When the F–vacancy complex (F_C–V_C) in 4H-SiC (P63mc) (in its lowest form at each charge) is calculated with HSE (remark: not checked against measurements), the lowest principal elastic dipole moment at charge 0 (positive sign: defect expands the lattice) is -14.2 eV, the P2 (q = 0), elastic dipole tensor eigenvalue with P1 ≤ P2 ≤ P3 (positive for expansion) is 12.6 eV and the maximum eigenvalue of the elastic dipole tensor Pij for q = 0 (positive = expansive) is 18.4 eV.